DFT (PBEsol) predicts that tetragonal intermetallic RhPdZnGa [P4mm] has a near-Fermi-level density of states (DOS, window half-width ≈ 0.4 eV) of 0.341 states/eV per atom.